compound & space group & system & functional & remark & result \\
\hline
otherwise hydrogen-terminated Si(110) surface & - & band of the antisymmetric deformation of GeH3 bonded to Ge (mixed with the antisymmetric deformation of GeH3 bonded to Si; 2 modes per cell) at the reacting site after the step Ge2H6(g) → GeH3* + GeH3* (at two bonded surface atoms (bare Si and bare Ge)), 1.3 nm² supercell & r2SCAN+rVV10 & the product may have lower forms & harmonic wavenumber (intensity-weighted mean) 869 cm-1; harmonic wavenumber with D in place of H 618 cm-1 \\
Q³ α-cristobalite SiO2(101) surface (4.9 SiOH nm⁻²) & - & band of the C-H stretch of CH bonded to two C and Hf (4 modes per cell) at the reacting site after the step O-H* + Hf(MeCp)2Me(OMe) → O-Hf(MeCp)Me(OMe)* + MeCpH, 1.6 nm² supercell & r2SCAN+rVV10 & such values missed their lab check in r2SCAN+rVV10; the product may have lower forms & harmonic wavenumber (intensity-weighted mean) 3206 cm-1; anharmonic wavenumber (Morse estimate) 3081 cm-1; harmonic wavenumber with D in place of H 2375 cm-1 \\
Ru(0001) with hcp-site O at one-quarter-monolayer coverage in a (2×2) arrangement & - & band of the in-plane vibration of H bonded to three Ru (the lower in wavenumber of 2 such; one mode per cell) at the reacting site after the step Pt(MeCp)Me3 → C9H15Pt* + H* (Pt(MeCp)Me3 dissociates at a C-H bond of the ring's methyl), 1.0 nm² supercell & r2SCAN+rVV10 & such values missed their lab check in r2SCAN+rVV10; the product may have lower forms & harmonic wavenumber 762 cm-1 \\
wurtzite gallium nitride & - & N-on-Ga antisite defect, charge +3, Cs symmetry, local vibrational mode: the 3rd highest of 6 & RPBE at r2SCAN's lattice & - & harmonic wavenumber 858 cm-1 \\
hydroxylated α-Al2O3(0001), with 15.3 bridging OH per nm² & - & band of the C-O stretch of CO bonded to Ru (the lower in wavenumber of 2 such; one mode per cell) at the reacting site after the step Ru(dmbd)(CO)3 → Ru(dmbd)(CO)2* + CO (dmbd = 2,3-dimethylbutadiene), 1.4 nm² cell & r2SCAN+rVV10 & such values missed their lab check in r2SCAN+rVV10; the product may have lower forms & harmonic wavenumber 1973 cm-1; harmonic wavenumber with D in place of H 1972 cm-1 \\
bare monoclinic ZrO2(-111) & - & gain peak (mostly the rock of CH3 bonded to N; the 2nd highest in wavenumber of 3 such) in the infrared difference spectrum (after less before, reacting groups only, field normal to the surface, 20 cm-1 line width) of the step SiMe3(NMe2) → SiMe3* + NMe2*, 1.3 nm² cell & r2SCAN+rVV10 & such values missed their lab check in r2SCAN+rVV10; the product may have lower forms & harmonic wavenumber 1121 cm-1 \\
ZnS(110) (B3 structure) with a partially dissociated H2S layer (1:1 with surface Zn, one-third present as SH + H) & - & band of the S-H stretch of weakly hydrogen-bonded SH2 bonded to Zn (the 2nd highest in wavenumber of 3 such; one mode per cell) at the reacting site before the step S-H* + SiMe3(NMe2) → S-SiMe3* + HNMe2, 1.2 nm² supercell & PBEsol & - & harmonic wavenumber 2211 cm-1 \\
bare Mo(110) & - & band of the antisymmetric deformation of CH3 bonded to three Mo (mixed with the umbrella of CH3 bonded to three Mo; the lower in wavenumber of 2 such; one mode per cell) at the reacting site before the step Me* → CH2* + H* (earlier: Me is adsorbed alone), 1.1 nm² cell & rev-vdW-DF2 & such values missed their lab check in r2SCAN+rVV10 & harmonic wavenumber 1256 cm-1 \\
bare anatase-TiO2(101) & - & band of the symmetric Mo-O stretch of O bonded to Mo and Ti (one mode per cell) at the reacting site after the step MoO2Cl* → MoO2* + Cl* (earlier: MoO2Cl2 dissociates at its bond to Cl), 1.2 nm² supercell & PBEsol & such values missed their lab check in r2SCAN+rVV10; the product may have lower forms & harmonic wavenumber 828 cm-1 \\
monoclinic hafnia & - & complex formed by a Si-on-Hf substitution and a Sc-on-Hf substitution, charge -2, C1 symmetry, local vibrational mode: the 2nd highest of 2, mainly a stretch of O-Si & RPBE at r2SCAN's lattice & its lab check passed, but had no case like this; may lie within the host's longitudinal optical band & harmonic wavenumber 795 cm-1 \\
zincblende gallium phosphide & F-43m & complex formed by a Zn-on-Ga substitution and a N-on-P substitution, charge -1, C3v symmetry, local vibrational mode: the 2nd highest of 2 & r²SCAN & - & harmonic wavenumber 442 cm-1; harmonic wavenumber (64-site cell, one k-point) 443 cm-1; harmonic wavenumber (¹⁵N in place of ¹⁴N at the defect's N) 430 cm-1 \\
alpha-beryllium oxide & - & complex formed by the H interstitial and a F-on-O substitution, charge 0, Cs symmetry, local vibrational mode: the 3rd highest of 3, a bend or wag of H across its bonds to Be and Be & r²SCAN & - & harmonic wavenumber 1264 cm-1 \\
uncovered (111) face of iridium & - & band of the Ir-C stretch of CH2 bonded to C and Ir (mixed with the skeletal bend at CH2 bonded to two C; one mode per cell) at the reacting site after the step Ru(EtCp)2 → C14H17Ru* + H* (Ru(EtCp)2 dissociates at a C-H bond of an ethyl's CH3), 1.0 nm² supercell & rev-vdW-DF2 & such values missed their lab check in r2SCAN+rVV10; the product may have lower forms & harmonic wavenumber 461 cm-1 \\
adsorbate-free Si0.25Ge0.75(001)-2×1 & - & band of the wag of AsH2 bonded to Si (one mode per cell) at the reacting site after the step AsH3(g) → AsH2* + H* (at the two atoms of one dimer (bare Si and bare Si)), 2.5 nm² supercell & r2SCAN+rVV10 & the product may have lower forms & harmonic wavenumber 591 cm-1; harmonic wavenumber with D in place of H 440 cm-1 \\
4H-silicon carbide & - & complex formed by a Si-on-C antisite defect and a Mg-on-Si substitution, 4H polytype, charge +4, Cs symmetry, local vibrational mode: the 2nd highest of 2 found about its light atoms, mostly of atoms other than the defect's Si, in a phonon gap & PBEsol at r2SCAN's lattice & its lab check passed, but had no case like this; further local modes may be missing & harmonic wavenumber 636 cm-1 \\
TiN(111), with a full layer of O in the places of the next N, and H on one O in three & - & band of the Si-O stretch of O bonded to Si and three Ti (mixed with the symmetric Ti-O stretch of O bonded to Si and three Ti; one mode per cell) at the reacting site after the step O-H* + SiMe3(NMe2) → O-SiMe3* + HNMe2, 0.9 nm² cell & PBEsol & such values missed their lab check in r2SCAN+rVV10; an idealized termination; the product may have lower forms & harmonic wavenumber 715 cm-1 \\
uncovered (111) face of rhodium & - & band of the in-plane vibration of H bonded to three Rh (the higher in wavenumber of 2 such; one mode per cell) at the reacting site before the step Me* + H* → CH4 (earlier: CH4 dissociates at a bond to H), 1.0 nm² supercell & r2SCAN+rVV10 & such values missed their lab check in r2SCAN+rVV10 & harmonic wavenumber 829 cm-1; harmonic wavenumber with D in place of H 589 cm-1 \\
diamond (111) slab with every top-layer C capped by a single H & - & band of the antisymmetric Hf-N stretch of N bonded to two C and Hf (mixed with the torsion of CH3 bonded to N; skeletal bend at N bonded to two C and Hf; 2 modes per cell) at the reacting site after the step C-H* + Hf(NMe2)4 → C-Hf(NMe2)3* + HNMe2, 0.9 nm² supercell & PBEsol & the product may have lower forms; less sure, as it couples to atoms that were held & harmonic wavenumber (intensity-weighted mean) 291 cm-1 \\
β-phase Si3N4 (0001) surface with areal densities of 6.0 NH2/nm² and 6.0 NH/nm² & - & band of the antisymmetric Si-N stretch of NH bonded to two Si (mixed with the bend of NH bonded to two Si; 9 modes per cell), 1.5 nm² supercell & PBEsol & such values missed their lab check in r2SCAN+rVV10 & harmonic wavenumber (intensity-weighted mean) 938 cm-1 \\
Si0.5Ge0.5(100), with OH on each dimer's Si and H on its Ge, on alternate sides of the row & - & gain peak (mostly the antisymmetric deformation of CH3 bonded to N; the lower in wavenumber of 2 such) in the infrared difference spectrum (after less before, reacting groups only, field normal to the surface, 20 cm-1 line width) of the step O-H* + Hf(NMe2)4 → O-Hf(NMe2)3* + HNMe2, 1.2 nm² supercell & r2SCAN+rVV10 & one random arrangement of the alloy; the product may have lower forms & harmonic wavenumber 1448 cm-1 \\
cubic aluminum arsenide & - & complex formed by the H interstitial and an O-on-As substitution, charge +2, Cs symmetry, local vibrational mode: the 4th highest of 7 & r²SCAN & - & harmonic wavenumber 469 cm-1; harmonic wavenumber (D in place of the defect's H) 463 cm-1; harmonic wavenumber (¹⁸O in place of ¹⁶O at the defect's O) 451 cm-1 \\
rhombohedral LAO & R-3c & complex formed by a La monovacancy and a N-on-O substitution, charge +1, C1 symmetry, local vibrational mode: the 2nd highest of 2 found about its light atoms, an asymmetric O-N-O stretch & r²SCAN & its lab check passed, but had no case like this & harmonic wavenumber 868 cm-1; harmonic wavenumber (¹⁵N in place of ¹⁴N at the defect's N) 854 cm-1 \\
cubic indium phosphide & F-43m & complex formed by an O-on-P substitution and a Be-on-In substitution, charge +2, Cs symmetry, further mode above the host's phonon bands: the 2nd highest of 4, largest on a P with 4 In as neighbours & r²SCAN & - & harmonic wavenumber 357 cm-1 \\
wurtzite AlN & P63mc & B on Al's site next to interstitial N, charge +1, Cs symmetry, local vibrational mode: the 2nd highest of 2, mostly of atoms other than the defect's N and B, in a phonon gap & PBEsol at r2SCAN's lattice & its lab check passed, but had no case like this; the ground state's spin is unsure & harmonic wavenumber 587 cm-1 \\
a-InGaZnO4 (6.9 OH/nm²) & - & band of the C-C stretch of CH3 bonded to C (mixed with the rock of CH3 bonded to C; the 2nd highest in wavenumber of 3 such; one mode per cell) at the reacting site before the step O-H* + O-SiH2(NHtBu)* → (O)2SiH2* + tBuNH2 (earlier: SiH2(NHtBu)2 binds at O-H and loses NHtBu as tBuNH2), 1.2 nm² supercell & PBEsol & such values missed their lab check in r2SCAN+rVV10; one small patch, and a learned potential made the glass & harmonic wavenumber 888 cm-1 \\
zincblende gallium arsenide & - & complex formed by a Si-on-As substitution and an O-on-As substitution, charge 0, Cs symmetry, local vibrational mode: the 2nd highest of 6 & r²SCAN & - & harmonic wavenumber 402 cm-1; harmonic wavenumber (64-site cell, one k-point) 397 cm-1; harmonic wavenumber (³⁰Si in place of ²⁸Si at the defect's Si) 391 cm-1 \\
A-lanthana & - & complex formed by an O monovacancy and a Si-on-La substitution, charge +2, at a 6-fold site of O, C1 but nearly Cs symmetry, local vibrational mode: the 3rd highest of 4, mostly of atoms other than the defect's Si & r²SCAN & its lab check passed, but had no case like this & harmonic wavenumber 796 cm-1; harmonic wavenumber (³⁰Si in place of ²⁸Si at the defect's Si) 795 cm-1; harmonic wavenumber (¹⁸O in place of ¹⁶O at an O 1.68 Å from the defect's Si) 782 cm-1 \\